Relaxed structures from a DFT study of these cases:
- a layer of atomic F on the Al-terminated γ-TiAl(110) surface; indices of the four-atom cell, 4.4 F atoms/nm²
- subsurface interstitial F under the Al-terminated γ-TiAl(110) surface; indices of the four-atom cell
- inward diffusion of F at the Al-terminated γ-TiAl(110) surface; indices of the four-atom cell
- outward diffusion of F at the Al-terminated γ-TiAl(110) surface; indices of the four-atom cell
- the transition state for diffusion of F into the Al-terminated γ-TiAl(110) surface; indices of the four-atom cell

They can include metastable forms, forms that only their symmetry keeps from distorting, and reference structures, such as a clean host or a free molecule. Many lattices were held, and may come from another functional. Learned potentials proposed many of the starting structures, and made any amorphous part.

A slab (30 Al, 3 F and 24 Ti atoms), relaxed in rev-vdW-DF2 with the first 18 atoms held:
57
Lattice="8.5959 0 0 -2.7507 7.9604 0 0 0 24.7" pbc="T T F"
Al 4.298 0 5.5
Al -0.459 1.327 5.5
Al 3.381 2.654 5.5
Al -1.375 3.98 5.5
Al 2.464 5.307 5.5
Al -2.292 6.634 5.5
Ti 1.92 0.663 6.904
Ti 5.759 1.99 6.904
Ti 1.003 3.317 6.904
Ti 4.842 4.644 6.904
Ti 0.086 5.97 6.904
Ti 3.925 7.297 6.904
Al 4.298 0 8.307
Al -0.459 1.327 8.307
Al 3.381 2.654 8.307
Al -1.375 3.98 8.307
Al 2.464 5.307 8.307
Al -2.292 6.634 8.307
Ti 1.922 0.665 9.729
Ti 5.758 1.991 9.732
Ti 1.005 3.318 9.735
Ti 4.84 4.643 9.735
Ti 0.086 5.97 9.732
Ti 3.923 7.296 9.729
Al 4.297 0.001 11.119
Al -0.458 1.332 11.117
Al 3.383 2.66 11.124
Al -1.376 3.981 11.122
Al 2.461 5.303 11.123
Al 6.302 6.631 11.118
Ti 1.926 0.668 12.492
Ti 5.759 1.991 12.508
Ti 1.009 3.321 12.516
Ti 4.834 4.644 12.516
Ti 0.085 5.973 12.508
Ti 3.917 7.297 12.492
Al 4.296 0.003 13.905
Al -0.456 1.334 13.901
Al 3.385 2.662 13.939
Al 7.218 3.983 13.928
Al 2.458 5.304 13.939
Al 6.298 6.632 13.901
Ti 1.921 0.666 15.23
Ti 3.922 7.301 15.23
Ti 5.789 1.999 15.303
Ti 0.053 5.967 15.303
Ti 0.993 3.316 15.374
Ti 4.849 4.65 15.375
Al 8.117 1.338 16.729
Al 3.338 2.67 16.737
Al 7.218 3.983 16.684
Al 2.503 5.297 16.737
Al -2.275 6.629 16.728
Al 4.295 0.003 16.834
F -0.001 0.003 17.996
F 3.819 1.359 18.037
F 2.021 6.608 18.036

A slab (30 Al, 3 F and 24 Ti atoms), relaxed in rev-vdW-DF2 with the first 18 atoms held:
57
Lattice="8.5959 0 0 -2.7507 7.9604 0 0 0 24.7" pbc="T T F"
Al 4.298 0 5.5
Al -0.459 1.327 5.5
Al 3.381 2.654 5.5
Al -1.375 3.98 5.5
Al 2.464 5.307 5.5
Al -2.292 6.634 5.5
Ti 1.92 0.663 6.904
Ti 5.759 1.99 6.904
Ti 1.003 3.317 6.904
Ti 4.842 4.644 6.904
Ti 0.086 5.97 6.904
Ti 3.925 7.297 6.904
Al 4.298 0 8.307
Al -0.459 1.327 8.307
Al 3.381 2.654 8.307
Al -1.375 3.98 8.307
Al 2.464 5.307 8.307
Al -2.292 6.634 8.307
Ti 1.921 0.663 9.73
Ti 5.76 1.99 9.729
Ti 1.004 3.318 9.729
Ti 4.84 4.643 9.733
Ti 0.089 5.971 9.732
Ti 3.922 7.296 9.732
Al -0.455 1.326 11.116
Al 3.38 2.657 11.116
Al -1.377 3.984 11.12
Al 2.467 5.307 11.122
Al 6.301 6.633 11.117
Al 1.544 7.959 11.123
Ti 1.926 0.668 12.5
Ti 5.753 1.989 12.494
Ti 1.007 3.32 12.501
Ti 4.842 4.646 12.508
Ti 0.088 5.973 12.509
Ti 3.915 7.296 12.508
Al -0.455 1.335 13.899
Al 3.381 2.659 13.92
Al 7.218 3.98 13.91
Al 2.467 5.318 13.938
Al 6.3 6.633 13.915
Al 1.54 7.954 13.923
Ti 5.753 1.987 15.23
Ti 1.889 0.655 15.3
Ti 1.035 3.332 15.284
Ti 0.05 5.957 15.299
Ti 3.964 7.321 15.3
Ti 4.84 4.645 15.375
Al 8.126 1.31 16.722
Al 3.381 2.681 16.729
Al 7.209 3.994 16.728
Al 2.451 5.27 16.729
Al -2.275 6.648 16.675
Al 4.332 0.018 16.839
F 3.852 1.365 18.04
F 7.652 2.646 17.995
F 2.014 6.602 18.03

A slab (30 Al, 3 F and 24 Ti atoms), relaxed in rev-vdW-DF2 with the first 18 atoms held:
57
Lattice="8.5959 0 0 -2.7507 7.9604 0 0 0 24.7" pbc="T T F"
Al 4.298 0 5.5
Al -0.459 1.327 5.5
Al 3.381 2.654 5.5
Al -1.375 3.98 5.5
Al 2.464 5.307 5.5
Al -2.292 6.634 5.5
Ti 1.92 0.663 6.904
Ti 5.759 1.99 6.904
Ti 1.003 3.317 6.904
Ti 4.842 4.644 6.904
Ti 0.086 5.97 6.904
Ti 3.925 7.297 6.904
Al 4.298 0 8.307
Al -0.459 1.327 8.307
Al 3.381 2.654 8.307
Al -1.375 3.98 8.307
Al 2.464 5.307 8.307
Al -2.292 6.634 8.307
Ti 1.916 0.662 9.729
Ti 5.761 1.991 9.732
Ti 1.005 3.317 9.733
Ti 4.84 4.644 9.732
Ti 0.085 5.97 9.732
Ti 3.929 7.298 9.729
Al 4.298 0 11.111
Al 8.134 1.327 11.121
Al 3.385 2.654 11.119
Al -1.376 3.98 11.121
Al 2.46 5.305 11.119
Al -2.288 6.633 11.121
Ti 1.928 0.668 12.5
Ti 5.756 1.99 12.5
Ti 1.004 3.318 12.508
Ti 4.84 4.643 12.508
Ti 0.089 5.971 12.5
Ti 3.917 7.293 12.5
Al 4.297 0.001 13.918
Al 8.134 1.306 13.91
Al 3.388 2.675 13.928
Al 7.219 3.981 13.919
Al 2.456 5.286 13.928
Al -2.29 6.656 13.909
Ti 1.981 0.702 15.277
Ti 0.928 3.29 15.291
Ti 4.916 4.672 15.291
Ti 3.861 7.26 15.276
Ti 5.779 1.993 15.361
Ti 0.064 5.969 15.361
Al 4.297 0 16.673
Al -0.455 1.339 16.692
Al 3.431 2.635 16.731
Al 2.411 5.327 16.731
Al 6.296 6.624 16.691
Al 7.213 3.98 16.965
F 8.592 0 17.941
F 2.922 3.981 17.953
F -1.376 3.983 18.667

A slab (30 Al, 3 F and 24 Ti atoms), relaxed in rev-vdW-DF2 with the first 18 atoms held:
57
Lattice="8.5959 0 0 -2.7507 7.9604 0 0 0 24.7" pbc="T T F"
Al 4.298 0 5.5
Al -0.459 1.327 5.5
Al 3.381 2.654 5.5
Al -1.375 3.98 5.5
Al 2.464 5.307 5.5
Al -2.292 6.634 5.5
Ti 1.92 0.663 6.904
Ti 5.759 1.99 6.904
Ti 1.003 3.317 6.904
Ti 4.842 4.644 6.904
Ti 0.086 5.97 6.904
Ti 3.925 7.297 6.904
Al 4.298 0 8.307
Al -0.459 1.327 8.307
Al 3.381 2.654 8.307
Al -1.375 3.98 8.307
Al 2.464 5.307 8.307
Al -2.292 6.634 8.307
Ti 1.921 0.664 9.728
Ti 5.759 1.99 9.731
Ti 1.005 3.318 9.736
Ti 4.839 4.642 9.732
Ti 0.088 5.971 9.733
Ti 3.921 7.296 9.73
Al 4.306 -0.001 11.119
Al 8.133 1.325 11.119
Al 3.388 2.658 11.119
Al 7.214 3.978 11.118
Al 2.47 5.308 11.123
Al 6.295 6.63 11.113
Ti 1.933 0.669 12.478
Ti 5.755 1.988 12.521
Ti 1.013 3.319 12.499
Ti 4.835 4.642 12.518
Ti 0.087 5.967 12.497
Ti 3.92 7.291 12.52
Al 8.13 1.33 13.924
Al 3.398 2.655 13.935
Al 7.203 3.965 13.916
Al 2.473 5.327 13.947
Al 6.29 6.626 13.903
Al 1.548 7.944 13.897
Ti 1.943 0.633 15.221
Ti 1.029 3.351 15.292
Ti 0.026 5.948 15.257
Ti 5.773 1.981 15.364
Ti 4.842 4.647 15.415
Ti 3.992 7.318 15.366
Al -0.212 1.403 16.633
Al 3.283 2.664 16.748
Al -1.347 3.964 16.65
Al 2.407 5.238 16.741
Al -2.254 6.655 16.661
F 5.594 0.43 16.876
Al 1.083 7.829 17.096
F 1.759 6.457 18.117
F 3.564 1.344 18.161

A slab (30 Al, 3 F and 24 Ti atoms), relaxed in rev-vdW-DF2 with the first 18 atoms held:
57
Lattice="8.5959 0 0 -2.7507 7.9604 0 0 0 24.7" pbc="T T F"
Al 4.298 0 5.5
Al -0.459 1.327 5.5
Al 3.381 2.654 5.5
Al -1.375 3.98 5.5
Al 2.464 5.307 5.5
Al -2.292 6.634 5.5
Ti 1.92 0.663 6.904
Ti 5.759 1.99 6.904
Ti 1.003 3.317 6.904
Ti 4.842 4.644 6.904
Ti 0.086 5.97 6.904
Ti 3.925 7.297 6.904
Al 4.298 0 8.307
Al -0.459 1.327 8.307
Al 3.381 2.654 8.307
Al -1.375 3.98 8.307
Al 2.464 5.307 8.307
Al -2.292 6.634 8.307
Ti 1.925 0.666 9.733
Ti 5.754 1.988 9.733
Ti 1.008 3.319 9.733
Ti 4.837 4.642 9.733
Ti 0.091 5.973 9.733
Ti 3.92 7.295 9.733
Al 4.297 0.001 11.125
Al -0.459 1.328 11.116
Al 3.38 2.655 11.125
Al -1.376 3.981 11.116
Al 2.464 5.308 11.125
Al -2.293 6.634 11.116
Ti 1.932 0.671 12.505
Ti 5.745 1.988 12.505
Ti 1.015 3.324 12.505
Ti 4.828 4.641 12.505
Ti 0.098 5.978 12.505
Ti 3.911 7.295 12.505
Al 4.296 0.004 13.941
Al -0.46 1.331 13.892
Al 3.379 2.658 13.941
Al -1.377 3.984 13.892
Al 2.462 5.311 13.941
Al -2.294 6.638 13.892
Ti 1.884 0.657 15.304
Ti 5.79 2.007 15.302
Ti 0.967 3.311 15.304
Ti 4.873 4.66 15.303
Ti 0.05 5.964 15.304
Ti 3.956 7.314 15.302
Al 8.134 1.332 16.66
Al 7.217 3.985 16.66
Al 6.3 6.638 16.66
Al 4.294 0.007 16.825
Al 3.376 2.66 16.826
Al 2.46 5.313 16.825
F 3.838 1.334 18.066
F 2.921 3.988 18.067
F 2.004 6.641 18.066

A slab (30 Al, 3 F and 24 Ti atoms), relaxed in rev-vdW-DF2 with the first 18 atoms held:
57
Lattice="8.5959 0 0 -2.7507 7.9604 0 0 0 24.7" pbc="T T F"
Al 4.298 0 5.5
Al -0.459 1.327 5.5
Al 3.381 2.654 5.5
Al -1.375 3.98 5.5
Al 2.464 5.307 5.5
Al -2.292 6.634 5.5
Ti 1.92 0.663 6.904
Ti 5.759 1.99 6.904
Ti 1.003 3.317 6.904
Ti 4.842 4.644 6.904
Ti 0.086 5.97 6.904
Ti 3.925 7.297 6.904
Al 4.298 0 8.307
Al -0.459 1.327 8.307
Al 3.381 2.654 8.307
Al -1.375 3.98 8.307
Al 2.464 5.307 8.307
Al -2.292 6.634 8.307
Ti 1.924 0.663 9.729
Ti 5.759 1.991 9.739
Ti 0.997 3.309 9.73
Ti 4.85 4.644 9.728
Ti 0.08 5.974 9.729
Ti 3.923 7.299 9.721
Al 4.31 0.005 11.118
Al 8.127 1.323 11.119
Al 3.393 2.663 11.118
Al -1.376 3.981 11.131
Al 2.455 5.304 11.109
Al 6.287 6.633 11.135
Ti 1.952 0.684 12.482
Ti 5.757 1.995 12.539
Ti 1.017 3.294 12.483
Ti 4.875 4.62 12.504
Ti 0.112 6.002 12.499
Ti 3.924 7.345 12.485
Al -2.179 6.664 13.936
Al 4.284 0.011 13.954
Al 8.107 1.298 13.956
Al 3.386 2.645 13.954
Al 7.199 4.004 13.973
Al 2.134 5.195 13.952
F 3.883 5.838 14.071
Ti 1.932 0.673 15.222
Ti 1.004 3.291 15.315
Ti 5.787 2.011 15.449
Ti 0.14 6.039 15.431
Ti 4.851 4.574 15.569
Ti 3.951 7.372 15.58
Al -0.222 1.395 16.686
Al -1.325 3.986 16.707
Al -2.253 6.659 16.681
Al 3.252 2.668 16.791
Al 2.324 5.231 16.797
F 5.61 0.495 17.068
Al 1.107 7.826 17.074
F 3.473 1.321 18.163

A slab (30 Al, 3 F and 24 Ti atoms), relaxed in rev-vdW-DF2 with the first 18 atoms held:
57
Lattice="8.5959 0 0 -2.7507 7.9604 0 0 0 24.7" pbc="T T F"
Al 4.298 0 5.5
Al -0.459 1.327 5.5
Al 3.381 2.654 5.5
Al -1.375 3.98 5.5
Al 2.464 5.307 5.5
Al -2.292 6.634 5.5
Ti 1.92 0.663 6.904
Ti 5.759 1.99 6.904
Ti 1.003 3.317 6.904
Ti 4.842 4.644 6.904
Ti 0.086 5.97 6.904
Ti 3.925 7.297 6.904
Al 4.298 0 8.307
Al -0.459 1.327 8.307
Al 3.381 2.654 8.307
Al -1.375 3.98 8.307
Al 2.464 5.307 8.307
Al -2.292 6.634 8.307
Ti 1.921 0.664 9.742
Ti 5.753 1.992 9.733
Ti 1.002 3.313 9.727
Ti 4.848 4.639 9.717
Ti 0.081 5.972 9.726
Ti 3.929 7.305 9.723
Al 8.123 1.321 11.115
Al 3.387 2.658 11.124
Al -1.374 3.976 11.133
Al 2.49 5.319 11.107
Al 6.28 6.634 11.114
Al 1.554 7.955 11.129
Ti 1.92 0.666 12.497
Ti 5.74 1.973 12.53
Ti 0.974 3.245 12.455
Ti 4.838 4.62 12.5
Ti -0.001 6.015 12.463
Ti 3.912 7.319 12.514
Al 3.431 2.641 13.948
F 1.099 4.858 13.895
Al 4.321 0.004 13.952
Al 8.118 1.339 13.966
Al 7.093 3.923 13.986
Al 2.865 5.454 14.039
Al 6.285 6.586 13.967
Ti 1.919 0.629 15.232
Ti 1.042 3.281 15.368
Ti 5.735 1.943 15.455
Ti 4.813 4.548 15.532
Ti 0.093 5.994 15.475
Ti 3.976 7.351 15.493
Al -0.213 1.381 16.692
Al -1.319 3.943 16.7
Al -2.246 6.636 16.712
Al 3.24 2.634 16.827
Al 2.428 5.268 16.81
F 5.607 0.474 17.066
Al 1.11 7.804 17.089
F 3.481 1.298 18.194

A slab (30 Al, 3 F and 24 Ti atoms), relaxed in rev-vdW-DF2 with the first 18 atoms held:
57
Lattice="8.5959 0 0 -2.7507 7.9604 0 0 0 24.7" pbc="T T F"
Al 4.298 0 5.5
Al -0.459 1.327 5.5
Al 3.381 2.654 5.5
Al -1.375 3.98 5.5
Al 2.464 5.307 5.5
Al -2.292 6.634 5.5
Ti 1.92 0.663 6.904
Ti 5.759 1.99 6.904
Ti 1.003 3.317 6.904
Ti 4.842 4.644 6.904
Ti 0.086 5.97 6.904
Ti 3.925 7.297 6.904
Al 4.298 0 8.307
Al -0.459 1.327 8.307
Al 3.381 2.654 8.307
Al -1.375 3.98 8.307
Al 2.464 5.307 8.307
Al -2.292 6.634 8.307
Ti 1.895 0.668 9.749
Ti 5.781 2.015 9.732
Ti 0.997 3.31 9.747
Ti 3.955 7.288 9.733
Ti 4.849 4.646 9.751
Ti 0.076 5.949 9.759
Al 1.507 7.947 10.9
Al 8.116 1.325 11.137
Al -1.373 3.994 11.137
Al -2.278 6.613 11.133
Al 3.386 2.654 11.167
Al 2.469 5.308 11.169
Ti 1.804 0.642 12.535
Ti 0.955 3.295 12.546
Ti 5.859 2.096 12.566
Ti 4.879 4.654 12.592
Ti 0.02 5.915 12.585
Ti 4.089 7.276 12.564
F 4.926 0.205 12.653
Al 8.091 1.327 14.02
Al 3.395 2.65 13.994
Al 7.204 3.989 14.044
Al 2.478 5.311 14.022
Al 6.305 6.598 14.035
Al 1.505 7.95 14.385
Ti 1.872 0.667 15.261
Ti 0.999 3.33 15.353
Ti 4.814 4.627 15.54
Ti 0.106 5.961 15.462
Ti 5.817 2.016 15.551
Ti 4.015 7.308 15.568
Al -0.205 1.419 16.775
Al 3.242 2.656 16.801
Al -1.336 3.991 16.785
Al 2.389 5.264 16.781
Al -2.219 6.658 16.792
F 5.603 0.475 17.134
Al 1.105 7.762 17.152
F 3.431 1.302 18.164

A slab (30 Al, 3 F and 24 Ti atoms), relaxed in rev-vdW-DF2 with the first 18 atoms held:
57
Lattice="8.5959 0 0 -2.7507 7.9604 0 0 0 24.7" pbc="T T F"
Al 4.298 0 5.5
Al -0.459 1.327 5.5
Al 3.381 2.654 5.5
Al -1.375 3.98 5.5
Al 2.464 5.307 5.5
Al -2.292 6.634 5.5
Ti 1.92 0.663 6.904
Ti 5.759 1.99 6.904
Ti 1.003 3.317 6.904
Ti 4.842 4.644 6.904
Ti 0.086 5.97 6.904
Ti 3.925 7.297 6.904
Al 4.298 0 8.307
Al -0.459 1.327 8.307
Al 3.381 2.654 8.307
Al -1.375 3.98 8.307
Al 2.464 5.307 8.307
Al -2.292 6.634 8.307
Ti 1.911 0.661 9.717
Ti 5.768 1.996 9.713
Ti 0.995 3.319 9.735
Ti 4.845 4.646 9.729
Ti 0.08 5.965 9.738
Ti 3.93 7.296 9.752
Al 8.116 1.336 11.149
Al 3.403 2.695 11.077
Al 2.465 5.307 11.115
Al 6.297 6.621 11.148
Al 1.578 7.946 11.079
Al 7.209 3.977 11.15
Ti 2.125 0.746 12.394
Ti 5.688 1.964 12.525
Ti 1.033 3.35 12.508
Ti 4.808 4.652 12.547
Ti 0.132 5.966 12.541
Ti 3.82 7.258 12.558
F 0.675 0.232 13.751
Al 7.898 1.511 14.03
Al 3.365 2.666 13.957
Al 7.18 3.971 13.975
Al 2.446 5.303 14.003
Al 1.526 7.941 13.974
Al 6.238 6.351 14.062
Ti 1.993 0.671 15.294
Ti 1.013 3.354 15.357
Ti 5.652 1.962 15.47
Ti 4.721 4.586 15.51
Ti 0.118 5.998 15.477
Ti 3.803 7.265 15.502
Al -0.24 1.384 16.682
Al 7.199 3.967 16.698
Al 6.278 6.659 16.716
Al 2.36 5.253 16.814
Al 3.237 2.656 16.854
F 5.628 0.512 17.102
Al 1.14 7.828 17.117
F 3.491 1.319 18.235

A slab (30 Al, 3 F and 24 Ti atoms), relaxed in rev-vdW-DF2 with the first 18 atoms held:
57
Lattice="8.5959 0 0 -2.7507 7.9604 0 0 0 24.7" pbc="T T F"
Al 4.298 0 5.5
Al -0.459 1.327 5.5
Al 3.381 2.654 5.5
Al -1.375 3.98 5.5
Al 2.464 5.307 5.5
Al -2.292 6.634 5.5
Ti 1.92 0.663 6.904
Ti 5.759 1.99 6.904
Ti 1.003 3.317 6.904
Ti 4.842 4.644 6.904
Ti 0.086 5.97 6.904
Ti 3.925 7.297 6.904
Al 4.298 0 8.307
Al -0.459 1.327 8.307
Al 3.381 2.654 8.307
Al -1.375 3.98 8.307
Al 2.464 5.307 8.307
Al -2.292 6.634 8.307
Ti 1.848 0.639 9.687
Ti 5.829 2.014 9.693
Ti 0.949 3.301 9.738
Ti 4.897 4.669 9.739
Ti 0.034 5.945 9.744
Ti 3.978 7.309 9.735
Al 3.294 2.934 11.026
Al 1.648 7.681 11.029
Al 8.128 1.325 11.149
Al 2.471 5.308 11.145
Al 7.215 3.98 11.165
Al 6.303 6.629 11.158
F 3.859 1.332 11.805
Ti 1.874 0.645 12.502
Ti 0.995 3.313 12.545
Ti 5.826 2.016 12.57
Ti 4.851 4.65 12.581
Ti 0.091 5.97 12.57
Ti 3.934 7.297 12.58
Al 8.125 1.33 13.98
Al 3.387 2.735 14.046
Al 7.2 3.99 13.993
Al 2.478 5.32 14.014
Al 6.304 6.622 13.984
Al 1.577 7.884 14.046
Ti 1.95 0.675 15.177
Ti 0.993 3.353 15.342
Ti 5.758 1.985 15.387
Ti 0.092 5.962 15.441
Ti 4.844 4.679 15.503
Ti 3.999 7.317 15.486
Al -0.179 1.402 16.698
Al -1.36 3.956 16.724
Al -2.225 6.689 16.726
Al 3.245 2.704 16.793
Al 2.395 5.282 16.77
F 5.635 0.517 17.01
Al 1.145 7.808 17.024
F 3.497 1.331 18.099

A slab (30 Al, 3 F and 24 Ti atoms), relaxed in rev-vdW-DF2 with the first 18 atoms held:
57
Lattice="8.5959 0 0 -2.7507 7.9604 0 0 0 24.7" pbc="T T F"
Al 4.298 0 5.5
Al -0.459 1.327 5.5
Al 3.381 2.654 5.5
Al -1.375 3.98 5.5
Al 2.464 5.307 5.5
Al -2.292 6.634 5.5
Ti 1.92 0.663 6.904
Ti 5.759 1.99 6.904
Ti 1.003 3.317 6.904
Ti 4.842 4.644 6.904
Ti 0.086 5.97 6.904
Ti 3.925 7.297 6.904
Al 4.298 0 8.307
Al -0.459 1.327 8.307
Al 3.381 2.654 8.307
Al -1.375 3.98 8.307
Al 2.464 5.307 8.307
Al -2.292 6.634 8.307
Ti 1.918 0.665 9.725
Ti 5.761 1.992 9.729
Ti 1.004 3.317 9.736
Ti 4.843 4.645 9.736
Ti 0.081 5.97 9.732
Ti 3.926 7.297 9.727
Al 4.298 0.002 11.109
Al -0.46 1.332 11.113
Al 3.383 2.656 11.118
Al -1.375 3.986 11.118
Al 2.461 5.31 11.119
Al 6.297 6.632 11.117
Ti 1.906 0.671 12.484
Ti 5.772 2.006 12.498
Ti 1.014 3.324 12.508
Ti 4.829 4.644 12.516
Ti 0.076 5.97 12.508
Ti 3.924 7.299 12.495
Al 4.293 0.013 13.841
Al 8.135 1.328 13.934
Al 3.392 2.633 13.938
Al -1.371 4.006 13.923
Al 2.449 5.327 13.946
Al 6.291 6.641 13.942
Ti 1.942 0.662 15.251
Ti 5.81 2.033 15.302
Ti 1.022 3.342 15.336
Ti 4.792 4.615 15.34
Ti 0.082 6.008 15.344
Ti 3.847 7.323 15.314
Al -1.376 4.013 16.646
Al 6.067 6.593 16.636
Al -0.23 1.388 16.651
F 5.597 0.575 16.843
Al 3.349 2.723 16.775
Al 2.468 5.288 16.763
F 0.18 7.586 16.844
Al 1.639 7.708 17.972
F 3.734 1.567 18.201

A slab (30 Al, 3 F and 24 Ti atoms), relaxed in rev-vdW-DF2 with the first 18 atoms held:
57
Lattice="8.5959 0 0 -2.7507 7.9604 0 0 0 24.7" pbc="T T F"
Al 4.298 0 5.5
Al -0.459 1.327 5.5
Al 3.381 2.654 5.5
Al -1.375 3.98 5.5
Al 2.464 5.307 5.5
Al -2.292 6.634 5.5
Ti 1.92 0.663 6.904
Ti 5.759 1.99 6.904
Ti 1.003 3.317 6.904
Ti 4.842 4.644 6.904
Ti 0.086 5.97 6.904
Ti 3.925 7.297 6.904
Al 4.298 0 8.307
Al -0.459 1.327 8.307
Al 3.381 2.654 8.307
Al -1.375 3.98 8.307
Al 2.464 5.307 8.307
Al -2.292 6.634 8.307
Ti 1.923 0.665 9.729
Ti 5.756 1.989 9.732
Ti 1.004 3.317 9.732
Ti 4.843 4.643 9.727
Ti 0.088 5.971 9.733
Ti 3.919 7.294 9.728
Al 4.311 0.003 11.119
Al 8.12 1.323 11.114
Al 3.395 2.66 11.117
Al 7.211 3.976 11.123
Al 2.473 5.309 11.116
Al 6.289 6.627 11.111
Ti 1.926 0.666 12.466
Ti 5.749 1.985 12.548
Ti 1.013 3.32 12.481
Ti 4.839 4.645 12.527
Ti 0.09 5.97 12.491
Ti 3.916 7.294 12.52
Al 4.298 0.004 13.923
Al 8.094 1.335 13.918
Al 3.394 2.645 13.915
Al 7.197 3.967 13.942
Al 2.485 5.327 13.93
Al 6.27 6.603 13.909
Ti 1.868 0.636 15.128
Ti 1.083 3.335 15.237
Ti 0.104 5.996 15.267
Ti 4.848 4.637 15.428
Ti 3.984 7.324 15.425
Ti 5.777 2.003 15.481
Al -0.252 1.419 16.612
Al -1.165 4.036 16.604
Al -2.222 6.652 16.64
Al 2.318 5.272 16.667
F 5.488 0.478 16.996
Al 2.846 2.518 16.957
F 4.62 3.013 17.02
Al 1.033 7.733 16.971
F 3.268 1.135 18.171

A slab (30 Al, 3 F and 24 Ti atoms), relaxed in rev-vdW-DF2 with the first 18 atoms held:
57
Lattice="8.5959 0 0 -2.7507 7.9604 0 0 0 24.7" pbc="T T F"
Al 4.298 0 5.5
Al -0.459 1.327 5.5
Al 3.381 2.654 5.5
Al -1.375 3.98 5.5
Al 2.464 5.307 5.5
Al -2.292 6.634 5.5
Ti 1.92 0.663 6.904
Ti 5.759 1.99 6.904
Ti 1.003 3.317 6.904
Ti 4.842 4.644 6.904
Ti 0.086 5.97 6.904
Ti 3.925 7.297 6.904
Al 4.298 0 8.307
Al -0.459 1.327 8.307
Al 3.381 2.654 8.307
Al -1.375 3.98 8.307
Al 2.464 5.307 8.307
Al -2.292 6.634 8.307
Ti 1.912 0.663 9.717
Ti 5.761 1.994 9.708
Ti 1.006 3.314 9.724
Ti 4.847 4.642 9.734
Ti 0.095 5.971 9.744
Ti 3.92 7.29 9.747
Al 8.117 1.303 11.11
Al 3.393 2.654 11.127
Al -1.373 3.983 11.111
Al 2.477 5.305 11.139
Al 6.291 6.621 11.126
Al 1.57 7.959 11.13
Ti 1.867 0.654 12.447
Ti 5.8 2.037 12.476
Ti 0.985 3.273 12.473
Ti 4.87 4.657 12.539
Ti 0.105 5.941 12.536
Ti 3.967 7.285 12.629
Al 1.316 7.954 13.803
Al 3.441 2.607 13.921
Al 2.478 5.179 13.928
Al -0.437 1.335 13.951
Al 7.227 3.944 13.958
Al -2.252 6.583 13.963
F 2.915 7.764 14.654
Ti 1.927 0.602 15.196
Ti 1.07 3.297 15.266
Ti 5.855 1.932 15.436
Ti 0.111 5.885 15.367
Ti 4.883 4.645 15.488
Ti 4.445 7.28 15.799
Al 3.265 2.62 16.728
Al -1.264 3.895 16.688
Al 2.463 5.256 16.684
Al -0.091 1.431 16.767
Al -1.944 6.561 16.902
F 5.607 0.425 17.013
Al 1.11 7.725 17.012
F 3.492 1.27 18.075

A slab (30 Al, 3 F and 24 Ti atoms), relaxed in rev-vdW-DF2 with the first 18 atoms held:
57
Lattice="8.5959 0 0 -2.7507 7.9604 0 0 0 24.7" pbc="T T F"
Al 4.298 0 5.5
Al -0.459 1.327 5.5
Al 3.381 2.654 5.5
Al -1.375 3.98 5.5
Al 2.464 5.307 5.5
Al -2.292 6.634 5.5
Ti 1.92 0.663 6.904
Ti 5.759 1.99 6.904
Ti 1.003 3.317 6.904
Ti 4.842 4.644 6.904
Ti 0.086 5.97 6.904
Ti 3.925 7.297 6.904
Al 4.298 0 8.307
Al -0.459 1.327 8.307
Al 3.381 2.654 8.307
Al -1.375 3.98 8.307
Al 2.464 5.307 8.307
Al -2.292 6.634 8.307
Ti 1.921 0.665 9.728
Ti 5.758 1.989 9.731
Ti 1.006 3.318 9.736
Ti 4.839 4.642 9.733
Ti 0.087 5.97 9.733
Ti 3.922 7.296 9.73
Al 4.306 -0.001 11.12
Al 8.133 1.325 11.119
Al 3.388 2.658 11.119
Al 7.213 3.978 11.118
Al 2.47 5.308 11.123
Al 6.295 6.63 11.113
Ti 1.932 0.67 12.479
Ti 5.756 1.989 12.522
Ti 1.013 3.319 12.499
Ti 4.834 4.643 12.52
Ti 0.087 5.967 12.497
Ti 3.919 7.292 12.52
Al 8.13 1.329 13.924
Al 3.398 2.654 13.935
Al 7.203 3.966 13.916
Al 2.473 5.326 13.947
Al 6.29 6.626 13.904
Al 1.546 7.946 13.897
Ti 1.941 0.633 15.222
Ti 1.029 3.349 15.291
Ti 0.029 5.949 15.257
Ti 5.777 1.984 15.364
Ti 4.84 4.644 15.416
Ti 3.989 7.316 15.366
Al -0.212 1.403 16.633
Al 3.283 2.664 16.747
Al -1.346 3.966 16.65
Al 2.406 5.238 16.744
Al -2.256 6.653 16.662
F 5.594 0.432 16.877
Al 1.088 7.824 17.097
F 1.768 6.458 18.124
F 3.563 1.343 18.156

A slab (30 Al, 3 F and 24 Ti atoms), relaxed in rev-vdW-DF2 with the first 18 atoms held:
57
Lattice="8.5959 0 0 -2.7507 7.9604 0 0 0 24.7" pbc="T T F"
Al 4.298 0 5.5
Al -0.459 1.327 5.5
Al 3.381 2.654 5.5
Al -1.375 3.98 5.5
Al 2.464 5.307 5.5
Al -2.292 6.634 5.5
Ti 1.92 0.663 6.904
Ti 5.759 1.99 6.904
Ti 1.003 3.317 6.904
Ti 4.842 4.644 6.904
Ti 0.086 5.97 6.904
Ti 3.925 7.297 6.904
Al 4.298 0 8.307
Al -0.459 1.327 8.307
Al 3.381 2.654 8.307
Al -1.375 3.98 8.307
Al 2.464 5.307 8.307
Al -2.292 6.634 8.307
Ti 1.925 0.67 9.711
Ti 5.754 1.989 9.731
Ti 1.01 3.315 9.731
Ti 4.844 4.643 9.74
Ti 0.086 5.963 9.729
Ti 3.919 7.291 9.733
Al 8.116 1.321 11.12
Al 3.396 2.668 11.12
Al 7.215 3.968 11.119
Al 2.475 5.31 11.129
Al 6.3 6.633 11.117
Al 1.543 7.946 11.118
Ti 1.935 0.704 12.444
Ti 5.776 2.023 12.525
Ti 1.02 3.322 12.48
Ti 4.867 4.653 12.549
Ti 0.088 5.926 12.504
Ti 3.971 7.272 12.527
Al -0.39 1.381 13.904
Al 3.37 2.657 13.949
Al -2.275 6.633 13.932
Al 1.157 7.808 13.929
Al -1.377 3.984 13.95
Al 2.459 5.287 13.964
F 5.624 0.412 14.183
Ti 1.847 0.683 15.221
Ti 1.022 3.356 15.296
Ti 0.078 5.928 15.406
Ti 5.899 2.129 15.489
Ti 4.854 4.673 15.474
Ti 4.192 7.329 15.531
Al -0.233 1.445 16.688
Al 3.258 2.696 16.736
Al -1.316 4.015 16.738
Al 2.407 5.304 16.706
F 5.525 0.457 16.819
Al -2.16 6.666 16.761
Al 1.036 7.766 16.998
F 3.51 1.321 18.056
